## Ge₀.₂₅Si₀.₇₅/Ge₀.₅Si₀.₅ heterostructure, strained to Si₀.₂₅Ge₀.₇₅ (001)
HSE06 with spin–orbit coupling results
ΔEc (Ge0.5Si0.5 relative to Ge0.25Si0.75): 0.240 eV
ΔEv (Ge0.25Si0.75 relative to Ge0.5Si0.5): -0.118 eV
calculated band gap of Ge0.25Si0.75: 0.704 eV
calculated band gap of Ge0.5Si0.5: 0.826 eV

## Ir(001) on a ZrO2-terminated cubic perovskite-structured BaZrO₃(001) substrate
r²SCAN+rVV10 with HSE06 band edges results
Schottky barrier Φn: 2.22 eV